Simulation summary

## monoclinic lanthanum dititanate
DFT (r2SCAN) results
calculated direct band gap: 3.33 eV
expt.: band gap = 3.8 eV (monoclinic perovskite)